bare Mo(110) surface, reaction HfCp(OMe)3 → C8H13HfO3* + H* (by C-H scission; HfCp(OMe)3 = (cyclopentadienyl)trimethoxohafnium), 1.12 nm² surface unit cell, gas-phase pressure of 10 Pa; transition-state theory on optB88-vdW//r²SCAN+rVV10 (remark: r2SCAN+rVV10 missed its lab check on sticking probabilities); common logarithm of the net per-site reaction rate in s⁻¹ at 150 °C, competition from other reactions ignored: 4.1; common logarithm of the net per-site reaction rate in s⁻¹ at 250 °C, competition from other reactions ignored: 4.1; common logarithm of the net per-site reaction rate in s⁻¹ at 350 °C, competition from other reactions ignored: 4.1; common logarithm of the net per-site reaction rate in s⁻¹ at 450 °C, competition from other reactions ignored: 4.0